{"compound": "CuAu-type LiBi", "method": "DFT (r2SCAN)", "remark": "not checked against measurements", "Fermi surface area summed over both spins [Å⁻²]": 30.3, "mean Fermi velocity [×10⁵ m/s]": 15.6, "density of states at the Fermi level [states/(eV atom)]": 0.310}